First-principles data

orthorhombic LaScO$_3$ by r2SCAN meta-GGA => ε$_{elec}$ from r2SCAN 4.63
BaP$_3$ [#12] by r2SCAN meta-GGA => ε$_{elec}$ from r2SCAN 8.71